Compound & Case & Theory & Remark & Result \\
\hline
Cl-covered Si(001)-2×1 & reaction H(g) + Cl* → HCl(g) (abstraction by a radical) at a surface Si atom, 2.36 nm² cell & HSE06-D3(BJ)//r2SCAN+rVV10 with a ωB97M-V cluster correction & not checked against measurements & adsorption energy before reaction (negative if bound) 0.01 eV; reaction energy (from the separated reactants to the separated products) -0.29 eV; reaction energy (from the separated reactants to the adsorbed products, before desorption) -0.48 eV; desorption energy of the gaseous product 0.19 eV \\
β-Si3N4(0001) substrate with reactive-site densities of 6.0 NH2/nm² and 6.0 NH/nm² & reaction N-Hf(C5H5)(NMe2)2* + N2H4 → N-Hf(C5H5)(NMe2)(NHNH2)* + HNMe2 (co-reactant's ligand exchange; following N-H* + HfCp(NMe2)3 → N-Hf(C5H5)(NMe2)2* + HNMe2; the grafted Hf is bonded to one NH of the surface), 1.50 nm² cell & RPBE//r2SCAN+rVV10 & not checked against measurements & adsorption energy before reaction (negative if bound) 0.12 eV; reaction energy (from the separated reactants to the separated products) -0.44 eV; reaction energy (from the separated reactants to the separated products, at the best site found) -0.43 eV; reaction energy (from the separated reactants to the adsorbed products, before desorption) 0.82 eV; desorption energy of the gaseous product -1.26 eV \\
Ge(111), with one H on each top Ge atom & etch step (*Ge)SiH2F + H(g) → *Ge• + SiH3F(g) (H• breaking the last Si-Ge back bond, from the Si side), 1.25 nm² cell & HSE06-D3(BJ)//r2SCAN+rVV10 with a ωB97M-V cluster correction & not checked against measurements & adsorption energy before reaction (negative if bound) 0.08 eV; reaction energy (from the separated reactants to the separated products) -1.20 eV; reaction energy (from the separated reactants to the adsorbed products, before desorption) -1.45 eV; desorption energy of the gaseous product 0.25 eV \\
silanol-terminated SiO2(101) in the α-cristobalite structure, α_OH = 4.9 OH/nm² (single silanols only) & reaction O-MoCl2(OH)2* + H2O → O-MoCl(OH)3* + HCl (co-reactant's ligand exchange; following O-H* + MoCl5 → O-MoCl4* + HCl and then O-MoCl4* + H2O → O-MoCl3(OH)* + HCl and then O-MoCl3(OH)* + H2O → O-MoCl2(OH)2* + HCl; the grafted Mo is bonded to one O of the surface), 1.63 nm² cell & r2SCAN+rVV10 & not checked against measurements & adsorption energy before reaction (negative if bound) -0.86 eV; reaction energy (from the separated reactants to the separated products, at the best site found) 0.06 eV \\
clean (-111)-oriented slab of monoclinic ZrO2 & etch step CH3Cl(g) → CH3 (on 1 O) + Cl (on 1 Zr) (CH3Cl breaking its C-Cl bond), 1.33 nm² cell & HSE06-D3(BJ)//r2SCAN+rVV10 & not checked against measurements & adsorption energy before reaction (negative if bound) -0.79 eV; reaction energy (from the separated reactants to the product) -1.60 eV \\
clean Si0.5Ge0.5(001)-(2×1), coherently strained to the Si lattice constant (−2.0%) & reaction AsH3(g) → AsH2* + H* (dissociative adsorption) at the two atoms of one dimer (bare Si and bare Si), 2.36 nm² cell & HSE06-D3(BJ)//r2SCAN+rVV10 & not checked against measurements; one random arrangement of the alloy & adsorption energy before reaction (negative if bound) -1.27 eV; reaction energy (from the separated reactants to the product) -2.50 eV \\
amorphous form of HfOF2 & ligand transfer F* + AlCl(CH3)2 → CH3* + AlFCl(CH3), which hands CH3 to a top Hf atom (originally bonded to 6 F), 1.39 nm² cell & rev-vdW-DF2//r2SCAN+rVV10 & not checked against measurements; one site of one small amorphous model & adsorption energy before reaction (negative if bound) -1.64 eV; reaction energy (from the separated reactants to the separated products) 0.42 eV; reaction energy (from the separated reactants to the adsorbed products, before desorption) -1.74 eV; desorption energy of the gaseous product 2.16 eV \\
unpassivated clean AlN(10-10) surface & reaction Mg(C5H5)2(g) → MgC5H5* + C5H5* (dissociative adsorption; MgC5H5 goes to the N atom and C5H5 to the Al atom) at two bonded surface atoms (bare Al and bare N), 1.23 nm² cell & HSE06-D3(BJ)//r2SCAN+rVV10 & not checked against measurements; crowded by its periodic images & adsorption energy before reaction (negative if bound) -3.94 eV \\
amorphous Al2O3 with 7.2 F per nm² & ligand transfer F* + SnCl4 → Cl* + SnFCl3, which hands Cl to a top Al atom (originally bonded to 2 O and 2 F), 1.11 nm² cell & rev-vdW-DF2//r2SCAN+rVV10 & not checked against measurements; one patch of a glass that a learned potential made; the surface is metastable, as it has a lower form & adsorption energy before reaction (negative if bound) -0.49 eV; reaction energy (from the separated reactants to the separated products) 0.58 eV; reaction energy (from the separated reactants to the adsorbed products, before desorption) -0.38 eV; desorption energy of the gaseous product 0.96 eV \\
hydroxylated monoclinic HfO2(-111), with 2.3 terminal OH and 2.3 bridging OH per nm² & reaction (O)2Hf(NEtMe)2* + H2O → (O)2Hf(NEtMe)(OH)* + HNEtMe (co-reactant's ligand exchange; following O-H* + Hf(NEtMe)4 → O-Hf(NEtMe)3* + HNEtMe and then O-H* + O-Hf(NEtMe)3* → (O)2Hf(NEtMe)2* + HNEtMe; the grafted Hf is bonded to three O of the surface), 1.31 nm² cell & rev-vdW-DF2//r2SCAN+rVV10 & not checked against measurements & adsorption energy before reaction (negative if bound) -1.19 eV; reaction energy (from the separated reactants to the separated products) -0.01 eV; reaction energy (from the separated reactants to the separated products, at the best site found) -0.70 eV; reaction energy (from the separated reactants to the adsorbed products, before desorption) -1.17 eV; desorption energy of the gaseous product 1.16 eV \\
H-covered 4H-SiC(0001) & reaction SiHCl(g) + H* → SiH2Cl* (insertion in a surface bond) at a surface Si atom, 0.98 nm² cell & RPBE//r2SCAN+rVV10 & not checked against measurements & adsorption energy before reaction (negative if bound) 0.01 eV; reaction energy (from the separated reactants to the product) -1.26 eV \\
bare rutile TiO2(110) & etch step Br2(g) → Br (on 1 O) + Br (on 1 Ti) (Br2 breaking its Br-Br bond), 1.15 nm² cell & rev-vdW-DF2//r2SCAN+rVV10 & not checked against measurements; sensitive to the slab's thickness & adsorption energy before reaction (negative if bound) -0.56 eV; reaction energy (from the separated reactants to the product) -0.23 eV \\